Computed values

When the Σ9 (114)[1-10] symmetric tilt grain boundary in bcc Ta is calculated with DFT-PBEsol (remark: not checked against measurements; may depend on the cell's size), the work of separation (W_sep) is 4.59 J/m^2. We ran ωB97M-V//ωB97X-D3(BJ) on gaseous PEt3 (name: triethylphosphine) and found that its phosphorus 3p content of the orbital vacated by vertical electron removal is 65 %, its phosphorus 3s content of the orbital vacated by vertical electron removal is 12 %, its hydrogen 1s content of the orbital vacated by vertical electron removal is 11 %, its carbon 2p content of the orbital vacated by vertical electron removal is 10 % and its r_rms of the orbital vacated on vertical ionisation is 1.7 angstrom. When an unsupported 8-cation-layer ZrO2 (110) slab cleaved from the monoclinic P21/c phase (H2O coverage of 4 per 39 Å² on each side) is calculated with r2SCAN+rVV10 (remark: not checked against measurements), the effective coordination number in cation layer 1 from the surface, averaged over both faces is 6.6, the effective coordination number in cation layer 2 from the surface, averaged over both faces is 6.8, the effective coordination number in cation layer 3 from the surface, averaged over both faces is 6.7 and the effective coordination number in cation layer 4 from the surface, averaged over both faces is 6.7. When Mo((CH3)3CN)2 adsorbed on Si-terminated Mo3Si(110) is calculated with RPBE//rev-vdW-DF2 (remark: the same calculation in rev-vdW-DF2 missed its lab check), the formation energy relative to Mo(s), CH4(g), NH3(g) and H2(g) is 7.31 eV. When a Ga atom (bonded to 4 O; 3.54 Å from the defect) at an O vacancy (charge 0; the missing O was bonded to 3 In; nearest metals In at 1.7 Å, In at 2.1 Å, In at 2.4 Å, Ga at 2.9 Å and Ga at 3.5 Å) in amorphous InGaZnO4 (cooled at 3 K/ps) is calculated with DFT (r2SCAN) (remark: such values missed their lab check; a learned potential made the glass; the sign means little, as η is near 1), the ⁷¹Ga QCC (C_Q) is 22.0 MHz and the EFG asymmetry parameter η is 0.96. When O on C's site next to a vacancy of Si in 3C-SiC (F-43m) (3C polytype, charge 0, spin 1, about C3v symmetry, nucleus: Si with 4 C at 1.88 to 1.89 Å, 4.65 Å from the atom with the most spin, mean of 3 alike) is calculated with PBEsol on HSE06 geometries, the site spin magnetisation (Voronoi-cell integration) is 0.004 electrons. When the hydrolysis of the Si-Si bond in SiH(SiH3)(OH)-SiH3 (a cluster model of silicon) in aqueous solution (3 additional explicit water molecules, pure water, associative mechanism) is calculated with ωB97M-V/SMD//B3LYP-D4 (remark: this method missed its lab check), the Gibbs energy of activation at 25 °C taken as the largest increase from the reactants or any preceding minimum is 100.0 kJ mol⁻¹ and the log₁₀(k_TST/s⁻¹) per bond (pure H₂O, 25 °C) is -4.7. When HfCl4 on β-Si3N4(0001) (6.0 Si-H/nm², 6.0 NH/nm²) (molecular adsorption, coverage 0.67 nm⁻²) is calculated with RPA+rSE@PBEsol//r2SCAN+rVV10 (remark: not checked against measurements), the ΔE_ads (negative means binding) is -0.68 eV.